DFT results

| Formula | Symmetry | Functional | Result |
|---|---|---|---|
| TaNbMo | I4mm, tetragonal | DFT (r2SCAN) | volume 17.1 Å³ per atom |
| hexagonal NiSe | P63/mmc | DFT (PBEsol) | density of states within about 0.2 eV of the Fermi level 0.629 states/eV per atom; mean Fermi velocity 4.186 10⁵ m/s; shear modulus (Hill average) 30.96 GPa; Young's modulus (Hill average) 86.41 GPa; elastic constant C11 189.9 GPa; elastic constant C12 130.0 GPa |